According to r2SCAN meta-GGA, the (103) surface plane of ScZr₂N₃ [Immm] has a work function φ of 2.0 eV.
According to HSE06 hybrid DFT, Mg₄HgS₅ [R-3m] has a calculated E_gap of 1.8 eV.